Computed values

RbSb9SnSr10 [Iba2]
functional: r2SCANh
computed least direct gap: 1.33 eV
density: 4.90 g/cm³
energy above competing phases: 10 meV/atom

Te5Th2 [C2/m]
functional: r2SCAN+D4
volume: 34.0 Å³ per atom

Ga2InLi [P4/mmm], spin-orbit: if heavy
functional: isotropic Eliashberg theory in r2SCAN
superconducting temperature by isotropic Eliashberg theory: 5.0 K

Sb2Sr4Te [I-42d], temperature: 300, bands: hse06, carriers: electrons, doping: 19
functional: strained cells' levels (r2SCAN, without spin-orbit coupling)
electrons' deformation potential: 2.2 eV

GeMgO4Rb2 [Pca21], temperature: 300
functional: Boltzmann equation in r2SCAN
mean width of the phonons, as a share of their frequency, in r2SCAN at 300 K: 9.2 %

N5Sc4Zr [I4/m], spin-orbit: if heavy
functional: phonons alone in r2SCAN, at 300 K
phonon-limited resistivity at 300 K: 11.82 μΩ cm
mean free path of electrons at 300 K in r2SCAN, with any correction for spin-orbit coupling: 17.2 nm

La3MgS4 [R-3m]
functional: r²SCAN
volume: 23.6 Å³ per atom

As2Te3 [P-3m1]
functional: r2SCAN+rVV10
density: 6.19 g/cm³
energy above competing phases: 19 meV/atom
cohesive energy: 2.71 eV/atom
lab value: As2Te3 (C2/m): cohesive energy = 2.64 eV per atom (heats of formation); As2Te3 (monoclinic, C2/m): density = 6.25 g/cm³

Ba2HgMn2O9Sr2 [P321]
functional: r2SCAN+U
remark: the magnetic order is undecided
net magnetic moment: 0.00 μB per atom

MgIn2SnP4 [I-42m]
functional: r2SCAN+rVV10
shear modulus: 31 GPa
Young's modulus: 81 GPa

CrIr2V3O12 [Imm2]
functional: r2SCAN+U
shear modulus: 55 GPa
Young's modulus: 141 GPa

(31-1) C3Cr2U2 surface [C2/m], ISPIN = 1
functional: GGA-PBEsol
work function: 3.49 eV